Calculated properties

Q: What does r2SCAN meta-GGA give for Zn<sub>2</sub>RuLa<sub>2</sub> (space group C2/m)?
A: The volume is 24.3 A^3/atom.

Q: What does r2SCAN+rVV10 shifted to the HSE06 gap give for TlRb<sub>2</sub>CsCl<sub>6</sub> (space group R-3)?
A: The refractive index at 589 nm (E ⊥ c) is 1.71 and the refractive index along the c axis at 589 nm is 1.70.

Task: estimate the r2SCAN shifted to the HSE06 gap result for BiLi<sub>6</sub>RbO<sub>6</sub> (space group R-3m).
Answer: direct absorption edge (α = 1 μm⁻¹) 3.72 eV, computed blueshift of the absorption onset from the bandgap 0.48 eV, direct absorption edge (α = 10 μm⁻¹) 4.08 eV, direct-transition absorption coefficient α(589 nm) 0.00 per μm and ideal solar cell efficiency η (thickness L = 0.5 μm, direct absorption) 0.4 %

Q: What does r2SCAN meta-GGA give for Cu<sub>3</sub>Pt<sub>4</sub>Ti<sub>2</sub> (space group C2/m)?
A: The electric field gradient V<sub>zz</sub> at Ti is 2.81 ×10²¹ V/m², the titanium electric field gradient (EFG) asymmetry parameter is 0.47, the Ti quadrupolar coupling magnitude is 16.8 MHz and the highest pure quadrupole resonance frequency of titanium is 3.51 MHz.

Task: estimate the r2SCAN meta-GGA result for TiNiSn (space group Pnma).
Answer: unscreened intraband plasma energy 2.10 eV, minimum unscreened plasma energy over polarizations 1.92 eV, lowest-energy plasmon 16.02 eV, opaque-surface solar absorptance α<sub>sol</sub> 49 %, visible light transmission (VLT) through a 10 nm film 28 % and bandwidth of hyperbolic dispersion 0.00 eV

Task: estimate the r2SCAN+rVV10 result for SnCd<sub>2</sub>Br<sub>6</sub> (space group C2/m).
Answer: effective mass of electrons along the crystallographic b axis 0.40 m₀, electron effective mass along the c axis 0.55 m₀ and electron effective mass perpendicular to the bc plane 1.0 m₀

Q: What does r2SCAN meta-GGA give for In<sub>3</sub>Zr<sub>2</sub>Sc<sub>4</sub>N<sub>3</sub> (space group C2/c)?
A: The number of electrons in occupied 3d states per Sc atom is 1.7, the DOS-weighted average of E − E<sub>F</sub> over occupied Sc 3d states is -2.20 eV, the number of electrons in occupied 4d states per Zr atom is 2.7, the DOS-weighted average of E − E<sub>F</sub> over occupied Zr 4d states is -2.42 eV, the number of electrons in occupied 5s states per In atom is 1.2 and the DOS-weighted average of E − E<sub>F</sub> over occupied In 5s states is -5.23 eV.

Q: What does r2SCAN meta-GGA give for Fe<sub>4</sub>VNb (space group F-43m)?
A: The g(E<sub>F</sub>) is 0.97 per eV per atom.

Q: What does r2SCAN+U give for mangangordonite (MnAl<sub>2</sub>(PO<sub>4</sub>)<sub>2</sub>(OH)<sub>2</sub>·8H<sub>2</sub>O)?
A: The number of electrons in occupied 3d states per Mn atom is 5.2, the normalized first moment of the occupied Mn 3d projected density of states about the VBM is -1.80 eV, the number of electrons in occupied 3p states per Al atom is 0.7, the normalized first moment of the occupied Al 3p projected density of states about the VBM is -6.17 eV, the number of electrons in occupied 1s states per H atom is 0.4 and the normalized first moment of the occupied H 1s projected density of states about the VBM is -8.10 eV.

Q: What does r2SCAN meta-GGA give for RhNa<sub>3</sub>H<sub>6</sub> (space group Pnma)?
A: The electric field gradient V<sub>zz</sub> at Rh is 1.68 ×10²¹ V/m² and the rhodium electric field gradient (EFG) asymmetry parameter is 0.40.

Task: estimate the r2SCAN+U result for GaNi<sub>2</sub>YSr<sub>2</sub>O<sub>7</sub> (space group Ima2).
Answer: band gap pressure coefficient -33.5 meV/GPa, computed band-gap deformation potential dE_g/d ln V 3.92 eV, computed direct band gap deformation potential ∂E<sub>g</sub>,dir/∂ln V 2.75 eV, log-log slope of magnetic moment versus volume 0.20 and K 117 GPa

Task: estimate the r2SCAN meta-GGA result for RhMn<sub>3</sub> (space group Immm).
Answer: electric field gradient V<sub>zz</sub> at Rh -1.01 ×10²¹ V/m² and rhodium electric field gradient (EFG) asymmetry parameter 0.48